Calculated properties

ThIrSn in No. 189
functional: r²SCAN
volumetric mass density: 13.22 g/cc
decomposition energy (negative if stable): -131 meV atom⁻¹
energy of cohesion: 6.38 eV atom⁻¹
electronic DOS g(EF): 0.21 per eV per atom

YHSe in No. 187
functional: r2SCAN+rVV10
volumetric mass density: 5.67 g/cc
decomposition energy (negative if stable): -148 meV atom⁻¹
energy of cohesion: 4.82 eV atom⁻¹

KNa2RhH4 in No. 87
functional: r²SCAN
volumetric mass density: 2.92 g/cc
decomposition energy (negative if stable): 45 meV atom⁻¹
energy of cohesion: 2.52 eV atom⁻¹

CrB-type NdPt
functional: r²SCAN
volumetric mass density: 11.71 g/cc
decomposition energy (negative if stable): 5 meV atom⁻¹
electronic DOS g(EF): 0.65 per eV per atom

Na2ZnCl4 in No. 227
functional: r2SCAN+rVV10
volumetric mass density: 2.63 g/cc
decomposition energy (negative if stable): 15 meV atom⁻¹
energy of cohesion: 3.15 eV atom⁻¹

Li2CaO2 in No. 164
functional: r²SCAN
volumetric mass density: 2.75 g/cc
decomposition energy (negative if stable): 17 meV atom⁻¹
energy of cohesion: 4.64 eV atom⁻¹

rock-salt ScN in Fm-3m
functional: r²SCAN
volumetric mass density: 4.30 g/cc
decomposition energy (negative if stable): -280 meV atom⁻¹
energy of cohesion: 6.59 eV atom⁻¹
lab value: density = 4.2 g/cm³, cohesive energy = 6.7 eV per atom (rock-salt)

BaGa2SiTe6 in No. 97
functional: r2SCAN+rVV10
volumetric mass density: 5.07 g/cc
decomposition energy (negative if stable): 23 meV atom⁻¹
energy of cohesion: 3.47 eV atom⁻¹

Pb2PdBr6 in No. 14
functional: r2SCAN+rVV10
volumetric mass density: 6.35 g/cc
energy of cohesion: 3.01 eV atom⁻¹

KBiCo2O6 in No. 149
functional: r²SCAN
volumetric mass density: 5.14 g/cc
energy of cohesion: 4.28 eV atom⁻¹

ordered MgHf0.5Zr0.5As2 in No. 119
functional: r²SCAN
volumetric mass density: 6.22 g/cc
decomposition energy (negative if stable): 37 meV atom⁻¹
energy of cohesion: 4.31 eV atom⁻¹
electronic DOS g(EF): 0.08 per eV per atom

BaHgO2 in No. 166
functional: r2SCAN+rVV10
volumetric mass density: 6.57 g/cc
decomposition energy (negative if stable): -127 meV atom⁻¹
energy of cohesion: 3.96 eV atom⁻¹

LiLa2Th2Te5 in No. 166
functional: r2SCAN+rVV10
volumetric mass density: 7.28 g/cc
decomposition energy (negative if stable): 60 meV atom⁻¹
energy of cohesion: 5.00 eV atom⁻¹
electronic DOS g(EF): 0.73 per eV per atom

U2N2Te in No. 164
functional: r²SCAN
volumetric mass density: 10.76 g/cc
decomposition energy (negative if stable): 62 meV atom⁻¹
energy of cohesion: 6.16 eV atom⁻¹
electronic DOS g(EF): 0.72 per eV per atom
lab value: U2N2Te ((Na0.25Bi0.75)2O2Cl type, I4/mmm): density = 10.64 g/cm³ (X-ray density)

Ba2Ir in No. 136
functional: GGA-PBE
volumetric mass density: 6.29 g/cc
decomposition energy (negative if stable): -26 meV atom⁻¹
energy of cohesion: 3.79 eV atom⁻¹
electronic DOS g(EF): 0.68 per eV per atom

CaBeSi in No. 194
functional: r²SCAN
volumetric mass density: 2.25 g/cc
decomposition energy (negative if stable): 26 meV atom⁻¹
energy of cohesion: 3.92 eV atom⁻¹
electronic DOS g(EF): 0.20 per eV per atom

PbZrS3 in No. 62
functional: r²SCAN
volumetric mass density: 5.32 g/cc
decomposition energy (negative if stable): -17 meV atom⁻¹
energy of cohesion: 4.83 eV atom⁻¹

NaLaS2 in No. 65
functional: r²SCAN
volumetric mass density: 3.70 g/cc
energy of cohesion: 4.84 eV atom⁻¹

Ba2ZnBi2 in No. 72
functional: r2SCAN+rVV10
volumetric mass density: 6.76 g/cc
decomposition energy (negative if stable): -35 meV atom⁻¹
energy of cohesion: 3.18 eV atom⁻¹

K2NaScBr6 in No. 146
functional: r²SCAN
volumetric mass density: 3.23 g/cc
decomposition energy (negative if stable): 15 meV atom⁻¹
energy of cohesion: 3.43 eV atom⁻¹

La2Pr2O4Se3 in Amm2
functional: HSE
volumetric mass density: 6.24 g/cc
decomposition energy (negative if stable): 0 meV atom⁻¹

GeO(SO4) in No. 15
functional: r²SCAN
volumetric mass density: 3.95 g/cc
energy of cohesion: 4.46 eV atom⁻¹

SrAlH5 in No. 40
functional: r2SCAN+rVV10
volumetric mass density: 2.75 g/cc
decomposition energy (negative if stable): 10 meV atom⁻¹
energy of cohesion: 2.90 eV atom⁻¹

Li2OsO5 in No. 8
functional: r2SCAN+rVV10
volumetric mass density: 4.51 g/cc
energy of cohesion: 4.68 eV atom⁻¹